{"formula": "Mg2CrMn3S8", "sg": "R-3m", "xc": "HSE06", "mean density of states in a window of roughly ±0.4 eV centred on EF [states/eV per atom]": 0.001, "maximum site-projected spin moment [μ_B]": 2.929}
{"formula": "NbPd8", "sg": "I4/mmm", "case": "(1 0 0) facet, t_film = 12.4 Å", "xc": "PBEsol", "mean density of states in a window of roughly ±0.2 eV centred on EF [states/eV per atom]": 0.970}
{"formula": "Sr2Rh3Sn", "sg": "R-3m", "case": "Pb-for-Sn substitution, substitution level 1/4", "xc": "r2SCAN", "lattice parameter a [Å]": 5.797, "lattice parameter c [Å]": 12.82, "average nearest-neighbor distance at the 6-coordinate dopant site [Å]": 2.752, "lattice volume change on a per-atom basis [%]": 0.691}
{"formula": "RaSnF6", "sg": "R-3", "case": "(11-20) surface, 7.6 Å film", "xc": "PBEsol", "conduction band minimum below the vacuum level [eV]": 3.90}
{"formula": "Fe5PtPd4", "sg": "P4/mmm", "case": "Li substituting for Pd (site 1 of 2), 12.5% Li", "xc": "PBEsol", "lattice parameter a [Å]": 2.657, "lattice parameter c [Å]": 18.61, "average nearest-neighbor distance at the 12-coordinate dopant site [Å]": 2.642, "lattice volume change on a per-atom basis [%]": -0.916}
{"formula": "ordered Hg0.5Zn0.5Te", "sg": "P2", "case": "In-for-Hg substitution (site 1 of 2), substitution level 1/6", "xc": "WC", "calculated HOMO-LUMO energy gap ΔEHL [eV]": 0.000}
{"formula": "ordered Hf0.5Zr1.5N", "sg": "Amm2", "xc": "LDA", "mean density of states in a window of roughly ±0.2 eV centred on EF [states/eV per atom]": 0.504}
{"formula": "tetragonal rutile tin(IV) oxide", "case": "Co-for-Sn substitution, substitution level 1/8", "xc": "PBEsol", "energy of substitution [eV]": 3.64}
{"formula": "Cu3VSeS3", "sg": "R3m", "xc": "r2SCAN", "harmonic mean of the directional hole effective masses [mₑ]": 0.685, "energy relative to the composition-weighted average of Cu3VSe4 and Cu3VS4 in their P-43m forms [meV per atom]": -2.03}
{"formula": "V2W3CN4", "sg": "P3m1", "case": "neutral W vacancy (site 3 of 3), periodic cell with 40 atoms", "xc": "HSE06", "mean density of states in a window of roughly ±0.4 eV centred on EF [states/eV per atom]": 0.129}
{"formula": "MgScNO", "sg": "P4/mmm", "case": "Y-for-Sc substitution, substitution level 1/8", "xc": "SCAN", "remark": "doubtful: it includes the strain energy of another functional's geometry", "energy of substitution [eV]": 1.08}
{"formula": "rock salt NaCl", "case": "(0 0 1) facet, t_film = 5.6 Å", "xc": "PBEsol", "conduction band minimum below the vacuum level [eV]": 1.72, "expt.": "NaCl (Fm-3m): electron affinity = 0.5 eV (single crystal, from Ag vacuum threshold minus Ag contact barrier, internal photoemission threshold)"}
{"formula": "Mg6AlO8", "sg": "Fm-3m", "case": "neutral O vacancy (6-fold site), 60-atom host supercell, chemical potentials taken from the elemental phases", "xc": "MS-B86bl", "remark": "doubtful: it includes the strain energy of another functional's geometry", "energy of formation [eV]": 1.73}
{"formula": "wurtzite zinc telluride", "case": "P-for-Te substitution, substitution level 1/18", "xc": "r2SCAN", "energy of substitution [eV]": 1.22}
{"formula": "TaNiSi", "sg": "R-3m", "xc": "r2SCAN", "atomic volume [A^3/atom]": 15.0}
{"formula": "Cs4Ga2H8ClF", "sg": "I4/mmm", "xc": "vdW-DF3-opt1", "CBM effective mass [mₑ]": 0.48}